formula & symmetry & system & method & remark & result \\
\hline
Ta2MnRu & P4/mmm & (110) surface, 8.7 Å film & optPBE-vdW & - & magnetic moment per atom 0.00 μB/atom \\
CuTiZr$_2$ & P4/mmm & (1 1 0)-oriented surface, d$_{slab}$ = 6.5 Å & MS-PBEl & doubtful: it includes the strain energy of another functional's geometry & surface energy σ 1.71 J/m2 \\